At the HSE06 on r2SCAN geometries level, an O atom (bonded to 1 In, 1 Ga and 2 Zn; 2.50 Å from the defect) at an O vacancy with one H 2.4 Å away (charge -1; as H on metal; the missing O was bonded to 2 Ga and 1 Zn; the metals nearest to the vacant site are Zn at 1.4 Å, Ga at 1.4 Å, Ga at 2.0 Å, Zn at 3.4 Å and Zn at 3.7 Å) in melt-quenched amorphous InGaZnO4 (quench rate 3 K/ps) (remark: such values missed their lab check; a learned potential made the glass; it may ionize in a larger cell; metals trap two of the electrons, and in HSE06 such forms are almost never as stable as charge +1) shows a quadrupole coupling C_Q of ¹⁷O of 2.07 MHz. At the r2SCAN on HSE06 geometries level, fluorine on the oxygen site next to calcium on the yttrium site (F_O–Ca_Y) in cubic yttrium oxide (space group Ia-3, no. 206) (charge -1, spin 1/2, on the Y site with 6 O at a mean 2.28 Å, about C1 symmetry, nucleus: Y with 6 O at 2.27 to 2.34 Å, 3.83 Å from the atom with the most spin) shows a net spin on the atom (in its Voronoi cell) of 0.116 electrons. At the r2SCAN + harmonic transition-state theory level, oxygen interstitial migration in tantalum nitride (space group P-62m, no. 189) (mechanism: O kicks out N en route, direction: fastest within (001), gas: 1 bar O2, dilute limit, no compound formed) (remark: not checked against measurements; a lower path may have been missed; beyond the dilute limit, so only a formal value) shows a log10 of the permeability in atoms/(m s) (100 °C) of -17.4, a log10 of the permeability in atoms/(m s) (400 °C) of -1.4 and a log10 of the permeability in atoms/(m s) (800 °C) of 6.1. According to BEEF-vdW on rev-vdW-DF2 geometries, an ordered monolayer of the thiol C6H6S (R-SH → RS* + H*, R = phenyl, H* on a surface anion) on bare tetragonal SrTiO3(001), SrO-ended (remark: not checked against measurements; a small difference, which magnifies errors) has a reaction energy per added molecule (on going from 2.20 to 3.30 per nm², negative if favourable) of -0.8 eV. At the PW6B95-D3(BJ)//ωB97X-D3(BJ) level, the ligand redistribution TaF5(g) + GeH4(g) → TaHF4(g) + GeH3F(g) (remark: not checked against measurements) shows a reaction enthalpy at 298 K of 115.5 kJ/mol. At the LAK ΔSCF on r2SCAN geometries level, an In atom (neighbours O at 2.04, 2.11, 2.22 and 2.23 Å; H at 1.84 Å; nearest metal In at 3.14 Å; 1.84 Å from the defect) at an O vacancy with one H 2.5 Å away (charge -1; as H on metal; the missing O was bonded to 2 In, 1 Ga and 1 Zn; the metals nearest to the vacant site are In at 1.8 Å, In at 1.9 Å, In at 2.7 Å, In at 3.3 Å and Ga at 3.6 Å) in amorphous 5:1:3 indium-gallium-zinc oxide (remark: not checked against measurements; a learned potential made the glass; it may ionize in a larger cell; metals trap two of the electrons, and in HSE06 such forms are almost never as stable as charge +1; without the cell's charged background, about 0.2 eV higher per unit of positive charge) shows a core-level In 3d binding-energy shift (relative to its element's mean in the defect-free film) of -0.06 eV. At the HSE06 level, titanium on the hafnium site next to sulfur on the oxygen site (Ti_Hf–S_O) in monoclinic hafnium oxide (global-minimum configuration found for each charge state) (remark: the supercell may bias an open shell's anisotropy; not checked against measurements) shows a slope of the formation energy with tensile biaxial strain in the (001) plane (charge -1, Fermi level at the valence band top) of -210 meV/% and a slope of the formation energy with tensile strain under uniaxial stress along [100] (charge -1, Fermi level at the valence band top) of -57 meV/%. According to dielectric-dependent r2SCAN hybrid on r2SCAN geometries, Sb on Al's site at the Sb core of the 90° Shockley partial in aluminum antimonide (space group F-43m, no. 216) (Burgers vector 1/6⟨112⟩, line along ⟨110⟩, glide plane (111), core structure: glide set, with the double-period reconstruction, one defect per 17.5 Å of line) (remark: the same calculation in r2SCAN missed its lab check in Si; includes the potential of a charged line, which depends on the cell) has a binding energy to the dislocation (positive if they attract, Fermi level at mid-gap, charge -2 at the core and +1 in the bulk) of 1.54 eV. According to HSE06 on r2SCAN geometries, interstitial Na at the perfect screw dislocation in zinc telluride (space group F-43m, no. 216) (b = 1/2⟨110⟩, u = ⟨110⟩, minimum-energy core found, linear defect density of one per 17.3 Å) (remark: the same calculation in r2SCAN missed its lab check in Si; the core shifts or is rebuilt, so it depends on the defects' spacing) has a binding energy to the dislocation (positive if they attract, charge +1) of 0.60 eV. According to RPBE on r2SCAN geometries, La migration by the vacancy mechanism in IrAl (space group Pm-3m) (on Al's site, paired with a vacancy of Al) (remark: not checked against measurements) has a solute-vacancy binding energy (positive if they attract) of 0.23 eV. At the optB88-vdW//rev-vdW-DF2 level, the reaction SiH3N(CH3)2* → N(CH3)2* + SiH3* on Si-terminated tetragonal WSi2(112) precovered with 18.5 W per nm² (1.24 nm² cell) (remark: the same calculation in rev-vdW-DF2 missed its lab check on clean surfaces' barriers; a pose with a barely broken bond is lower; an adsorbed state may be short-lived; it may split as it lands; the barrier may be too high, as the path starts above the reactants' lowest state; the layer is metastable; further bonds break past the saddle) shows an activation barrier from the adsorbed reactant of 1.08 eV. According to DD-r2SCAN, scandium on the silicon site (Sc_Si) in 3C-silicon carbide (total magnetic moment 0 μB for q = +1 and 1 μB for q = 0) (remark: the spin is unsure; may be a broken-symmetry spin state) has a mass-weighted displacement ΔQ between the charge states (+1/0) of 1.21 amu^½ Å and a largest displacement of an atom between the charge states (+1/0) of 0.17 Å. At the RPBE level, the Sn-doped Σ9 (221)[1-10] symmetric tilt grain boundary in fcc Rh (boundary loaded with 1.15 solute atoms per nm²) (remark: the same calculation in r2SCAN missed its lab check) shows a segregation energy from its most stable site in bulk Rh (negative if bound) (most stable site) of -0.25 eV. At the transition-state theory on PBEsol with r2SCAN+rVV10's prefactor level, a single Ta adatom on 1.5% biaxially tensile-strained Cu(100) (remark: not checked against measurements; functionals disagree on its spin) shows a rate per path of hopping in the easiest direction (25 °C) of 0.045 s⁻¹, a rate per path of hopping in the easiest direction (100 °C) of 26 s⁻¹, a rate per path of hopping in the easiest direction (250 °C) of 35000 s⁻¹ and a rate per path of hopping in the easiest direction (400 °C) of 1.9e+06 s⁻¹. At the r2SCAN molecular dynamics level, one impact of a neutral 25 eV He atom on amorphous Si3N4 with NH2 and NH (rearranged configuration) (normal incidence (θ = 0°), target point 0.1 Å from the highest Si atom, passing 0.60 Å from H 0.7 Å above the top and 0.66 Å from N at top level, slab held at 0 K, depth below the uppermost host atom (negative values above it)) (remark: one trajectory, not a mean; a learned potential made the glass) shows a kinetic energy of the projectile (at 0.4 fs) of 25.00 eV, a kinetic energy of the projectile (at 2.2 fs) of 24.97 eV, a kinetic energy of the projectile (at 4.1 fs) of 24.68 eV, a kinetic energy of the projectile (at 6 fs) of 22.10 eV, a kinetic energy of the projectile (at 8.2 fs) of 12.33 eV and a kinetic energy of the projectile (at 8.8 fs) of 10.85 eV. At the HSE06-D3(BJ)//r2SCAN+rVV10 level, the etch step (*Si)2(*SiH)Si• + SF4(g) → (*Si)2(*SiH)SiF + SF3(g) (the dangling bond taking F from SF4) on (2×1)-reconstructed Si(100) surface with each dimer atom capped by a single H (simulation cell of 1.18 nm²) (remark: not checked against measurements; its electronic state is in doubt) shows a reaction energy (from the separated reactants to the adsorbed products, before desorption) of -1.68 eV. At the binary-encounter-Bethe (BEB) theory on G0W0 levels//ωB97X-D3(BJ) level, gaseous CFBr (name: bromofluoromethylene) (remark: this method missed its lab check) shows a peak total electron-impact ionization cross section of 6.85 Å². At the level of a mean-field microkinetic model on r2SCAN+rVV10//rev-vdW-DF2 (worse than guessing on published processes), three-step thermal ALD of W on the W(110) surface with sequential WOF4, NH3 and H2 exposures (doses: 10 Pa for 2 s then 100 Pa for 10 s then 100 Pa for 10 s, with 5 s purges) (remark: this model missed its lab check; saturation is unsure, as dense layers rebuild the surface; no growth of W; that may be false, as this functional puts deposition too far uphill) shows a net W growth per cycle (100 °C) of 0.00 atoms/nm², a net W growth per cycle (300 °C) of 0.00 atoms/nm² and a net W growth per cycle (400 °C) of 0.00 atoms/nm². At the r2SCAN+rVV10 level, the reaction CH3(g) + H* → CH4(g) (abstraction by a radical) at a surface N atom on H-covered AlN(000-1) (H on three top atoms in four, 1.00 nm² cell) (remark: its k-points omit Γ, so the gap may be too wide) shows a highest occupied level of the slab (before the step, relative to vacuum) of -4.28 eV, a lowest unoccupied level of the slab (before the step, relative to vacuum) of -0.69 eV and a highest occupied level of the slab (after the step, with any gaseous product gone, relative to vacuum) of -4.45 eV. At the rev-vdW-DF2 level, the reaction Ir(CH2CHCH2)(CO)3(g) + 17/4 O2(g) → Ir(s) + 3 CO2(g) + 3 CO(g) + 5/2 H2O(g) (remark: this method missed its lab check, putting depositions too far uphill) shows an electronic reaction energy of -16.11 eV, a reaction free energy with each gas at 1 bar (200 °C) of -18.16 eV, a reaction free energy with each gas at 1 bar (300 °C) of -18.57 eV and a reaction free energy with each gas at 1 bar (400 °C) of -18.99 eV. According to r2SCAN+rVV10, Nb adatom on a free-standing 1T-TiS2 monolayer containing a single top-layer S vacancy (adsorbed state for incidence from below) (remark: the spin state depends on the k-mesh) has a Hirshfeld moment of Nb of 0.02 μB and a net spin moment of 0.9 μB. According to rev-vdW-DF2, adsorbed SiH3SiH2SiH2 on iPr-dad-precovered (0.6 nm⁻²) Co/Si-terminated CoSi(100) (1.56 nm² cell, iPr-dad: 1,4-diisopropyl-1,4-diazabutadiene) (remark: an adsorbed state may be short-lived) has a net Bader charge on the adsorbate of -0.05 e, a work function change on adsorption of 0.05 eV and a highest harmonic wavenumber of the adsorbate of 2111 cm-1. According to r2SCAN+rVV10, WSe2 (space group P63/mmc) (2H polytype, in tension along [10-10], other stresses relaxed) has a lowest phonon frequency (over a small supercell's wavevectors without the translations, negative if imaginary, at 25% tensile strain) of 0.37 THz. At the r2SCAN+rVV10 with PBEsol's Born charges and ε∞ level, a (001) superlattice of anatase TiO2 and ZrO2 (2 and 1 cation planes in turn, stress-free, space group C2/c, the ideal anatase cell's axes a ≤ b, single domain at 0 K and fixed strain) (remark: this method missed its lab check) shows a mean static permittivity of 36.2, a static permittivity normal to the layers of 21.9, a static permittivity along a of 43.3, a static permittivity along b of 43.3 and a static permittivity along c of 21.9.